Calculated properties

With N12, we obtain for Cd3ZnS3Te in P3m1 (+1% uniaxial strain along [11-20]) a total energy per atom referenced to zero strain of 0.178 meV atom⁻¹ and an applied uniaxial stress (σ > 0 for tension) of 0.419 GPa.
With PET-OMat-S (machine-learned potential), we obtain for chalcopyrite CuGaTe2 in I-42d (-0.5% uniaxial strain along [110]) a total energy per atom referenced to zero strain of 0.126 meV atom⁻¹ and an applied uniaxial stress (σ > 0 for tension) of -0.315 GPa.
Calculations on monoclinic ordered Sc₀.₇₅Al₀.₂₅N in P2/m (+1.5% (100) biaxial strain, out-of-plane dimension fixed) with DFT (PBEsol) yield a total energy per atom referenced to zero strain of 7.429 meV atom⁻¹ and an average in-plane stress (tensile positive) of 7.554 GPa.
Calculations on trigonal Sn₃Ge₂Si₇ in P3m1 (+2% (112̄0) biaxial strain, out-of-plane dimension fixed) with GFN1-xTB (tight binding) yield a total energy per atom referenced to zero strain of 9.518 meV atom⁻¹ and an average in-plane stress (tensile positive) of 2.944 GPa.
Calculations on monoclinic ordered Hf₀.₅Zr₀.₅Se₁.₇₅Te₀.₂₅ in Pm (ε_[100] = +1.5%, uniaxial) with BEEF-vdW yield a total energy per atom referenced to zero strain of 1.706 meV atom⁻¹ and an applied uniaxial stress (σ > 0 for tension) of 1.306 GPa.
Calculations on hexagonal V₂CO in P6₃/mmc (+1.2% shear deformation between [0001] and [11̄00]) with MACE-MPA-0 (machine-learned potential) yield a total energy per atom referenced to zero strain of 0.010 meV atom⁻¹ and a τ_shear of 0.041 GPa.
With DFT (r2SCAN), we obtain for orthorhombic ordered Al₂Se₂Te₀.₅S₀.₅ in Pmm2 (+3% (100) biaxial strain) a total energy per atom referenced to zero strain of 10.04 meV atom⁻¹ and an average in-plane stress (tensile positive) of 1.876 GPa.
With DFT (PBEsol), we obtain for tetragonal Al₇PSb₆ in I4̄m2 (ε_[100] = +0.5%, uniaxial) a total energy per atom referenced to zero strain of 0.169 meV atom⁻¹ and an applied uniaxial stress (σ > 0 for tension) of 0.401 GPa.
With r2SCAN+D3(BJ), we obtain for Hf2ZrTiSe8 in P2 (-1.6% biaxial strain in the (100) plane) a total energy per atom referenced to zero strain of 6.283 meV atom⁻¹ and an average in-plane stress (tensile positive) of -2.502 GPa.
With PET-OMAD-S (machine-learned potential), we obtain for Ba2HfNbO6 in Fm-3m (+3% biaxial strain in the (111) plane) a total energy per atom referenced to zero strain of 22.12 meV atom⁻¹ and an average in-plane stress (tensile positive) of 8.158 GPa.
Calculations on rhombohedral Hf₂TaCo₉ in R3̄m (+2.25% (0001) biaxial strain, out-of-plane dimension fixed) with PET-OMAD-S (machine-learned potential) yield a total energy per atom referenced to zero strain of 20.46 meV atom⁻¹ and an average in-plane stress (tensile positive) of 11.29 GPa.
Calculations on tetragonal SrZnBiF in P4/nmm (+1.5% (001) biaxial strain, out-of-plane dimension fixed) with r2SCAN+SOC yield a total energy per atom referenced to zero strain of 3.676 meV atom⁻¹ and an average in-plane stress (tensile positive) of 1.660 GPa.
With MEAM (force field), we obtain for Pb in Im-3m (+1% uniaxial strain along [001], other dimensions held) a total energy per atom referenced to zero strain of 0.439 meV atom⁻¹ and an applied uniaxial stress (σ > 0 for tension) of 0.504 GPa.
Calculations on CaAl2S4 in I422 (+1.6% uniaxial strain along [100], other dimensions held) with DFT (PBEsol) yield a total energy per atom referenced to zero strain of 0.853 meV atom⁻¹ and an applied uniaxial stress (σ > 0 for tension) of 0.883 GPa.
Calculations on monoclinic SnSi₄Ge₄C in Cm (+2.25% (100) biaxial strain) with DFT (PBEsol) yield a total energy per atom referenced to zero strain of 10.73 meV atom⁻¹ and an average in-plane stress (tensile positive) of 3.772 GPa.
With SG4, we obtain for orthorhombic ordered CuInSe₁.₇₅S₀.₂₅ in Imm2 (ε_[010] = -2.4%, uniaxial) a total energy per atom referenced to zero strain of 2.837 meV atom⁻¹ and an applied uniaxial stress (σ > 0 for tension) of -1.573 GPa.